[optB88-vdW] BaZnGe, (11-20) surface slab, ~9 Å thick, outermost Ba replaced by La: density of states within about 0.2 eV of the Fermi energy = 0.714 states/eV per atom
[r2SCAN+rVV10] RuCuO4 in Pnc2, neutral O vacancy (next to 2 Cu and 1 Ru), 24-atom cell: density of states within about 0.4 eV of the Fermi energy = 0.599 states/eV per atom